Calculated properties

trigonal SnBiBr (P3m1) was studied in DFT (LDA), where its V/N equals 31.7 A^3/atom.

tetragonal BiCoS<sub>3</sub> (P4mm) (-1% strain applied along the [001] axis) was studied in PET-OMat-S (machine-learned potential) (remark: doubtful: it relaxed to a cell whose proportions differ from the given one's by over 8%), where its V/N equals 20.3 A^3/atom.

cubic Sc<sub>6</sub>In<sub>2</sub>CN (Fm-3m) was studied in PET-OMat-S (machine-learned potential), where its V/N equals 18.4 A^3/atom.

rhombohedral CsPt<sub>2</sub>Se<sub>3</sub> (R-3m) (+0.5% biaxial strain parallel to (0001)) was studied in DFT-PBE, where its V/N equals 30.1 A^3/atom.

Within DFT-PBE, CrTlIn2 (P42/mnm) is found to have a V/N of 23.7 A^3/atom.

Within DFT-r2SCAN, monoclinic Pb<sub>6</sub>S<sub>5</sub>Se (P2/m) is found to have a V/N of 27.1 A^3/atom.

Within PBE+D3, monoclinic NaH<sub>4</sub>GaO<sub>4</sub> (P2/m) is found to have a V/N of 9.2 A^3/atom.

rhombohedral Zr<sub>2</sub>Nb<sub>3</sub>N<sub>5</sub> (R-3m) (external pressure of 1.5 GPa) was studied in PET-MAD-S 1.6 (machine-learned potential), where its V/N equals 11.3 A^3/atom.

Within DFT-PBE, colquiriite-type LiCaGaF<sub>6</sub> is found to have a V/N of 12.7 A^3/atom.

Within EAM (force field), monoclinic TaW<sub>6</sub>Mo (P2/m) (+1% biaxial strain parallel to (001)) is found to have a V/N of 16.3 A^3/atom.

ScInN2 (P4/mmm) was studied in DFT-r2SCAN, where its V/N equals 12.1 A^3/atom.

orthorhombic Ga<sub>4</sub>BiAs<sub>2</sub>Sb (Pmm2) was studied in vdW-DF, where its V/N equals 29.8 A^3/atom.